r2SCAN+D4+SOC gives ordered ZnS0.25Te0.75 in I-42m a hole conductivity effective mass (directional harmonic mean) of 0.242 m0.
SCAN gives LiScPtSi in F-43m a hole conductivity effective mass (directional harmonic mean) of 0.335 m0.